TPSS predicts that Y3PdAg2 [P4/mmm] has a density of states within about 0.2 eV of the Fermi energy of 0.738 states/eV per atom.

r²SCAN+SOC gives Hf2N [Pnnm] a density of states within about 0.2 eV of the Fermi energy of 0.391 states/eV per atom and a relative energy vs. the P-3m1 polymorph of 8.65 meV/atom.

DFT-PBEsol predicts that BaLaCuS4 [I4mm] has a density of states within about 0.2 eV of the Fermi energy of 0.342 states/eV per atom, a G_H of 31.63 GPa, a Hill-averaged Young's modulus of 83.37 GPa, a second-order elastic constant C11 of 117.6 GPa, a second-order elastic constant C12 of 63.59 GPa and a second-order elastic constant C13 of 49.52 GPa.

DFT-r2SCAN gives CsVI6 [C2/m] (remark: doubtful: it relaxed to a cell whose proportions differ from the given one's by over 8%) a density of states within about 0.2 eV of the Fermi energy of 0.419 states/eV per atom, a DOS spin polarization near E_F of 29.42 % and a maximum spin magnetic moment on a single atom of 2.287 Bohr magnetons.

DFT-r2SCAN gives In4LaY [F-43m] a density of states within about 0.2 eV of the Fermi energy of 0.495 states/eV per atom, a Drude plasma energy ħω_p averaged over directions of 3.347 eV and a ρ_0λ averaged over transport directions of 24.16 10⁻¹⁶ Ω m².

BEEF-vdW predicts that W2Nb2CN [P3m1] has a density of states within about 0.2 eV of the Fermi energy of 0.513 states/eV per atom.

DFT (LDA) predicts that NbFePt2 [P4/mmm] has a density of states within about 0.2 eV of the Fermi energy of 0.666 states/eV per atom, an average Fermi velocity of 2.877 10⁵ m/s, a DOS spin polarization near E_F of -31.97 % and a maximum spin magnetic moment on a single atom of 0.869 Bohr magnetons.

optB88-vdW gives HfTi2CuAu2Al3 [Amm2] a density of states within about 0.2 eV of the Fermi energy of 0.710 states/eV per atom.

DFT-HSE06 gives ZrGe [Fm-3m] a density of states within about 0.2 eV of the Fermi energy of 0.176 states/eV per atom and an average Fermi velocity of 6.138 10⁵ m/s.

vdW-DF-cx predicts that Mg3La [P63/mmc] has a density of states within about 0.2 eV of the Fermi energy of 0.940 states/eV per atom.

rSCAN predicts that 2H-TaS2 [P63/mmc] (-3% biaxial strain in the (0001) plane) has a density of states within about 0.2 eV of the Fermi energy of 0.706 states/eV per atom.

SCAN+rVV10 predicts that Hf2Pt3 [I4/mmm] has a density of states within about 0.2 eV of the Fermi energy of 0.382 states/eV per atom.

r²SCAN+rVV10 predicts that VS2 [R3m] has a density of states within about 0.2 eV of the Fermi energy of 0.221 states/eV per atom, an average Fermi velocity of 1.409 10⁵ m/s, a DOS spin polarization near E_F of -73.35 % and a maximum spin magnetic moment on a single atom of 0.965 Bohr magnetons.

r²SCAN+SOC predicts that BaSrPdAg [Amm2] (biaxial ε_∥ = +2%, (001) plane) has a density of states within about 0.2 eV of the Fermi energy of 0.513 states/eV per atom, an average Fermi velocity of 4.848 10⁵ m/s, an E(ε) − E(0) of 3.785 meV/atom and an average in-plane stress (tensile positive) of 0.946 GPa.

AM05 predicts that MgCu2Sn2 [C2/m] has a density of states within about 0.2 eV of the Fermi energy of 0.298 states/eV per atom.

DFT-r2SCAN predicts that BaIrGe [P4/nmm] (biaxial ε_∥ = -1.5%, (001) plane) has a density of states within about 0.2 eV of the Fermi energy of 0.617 states/eV per atom, an E(ε) − E(0) of 5.353 meV/atom and an average in-plane stress (tensile positive) of -1.912 GPa.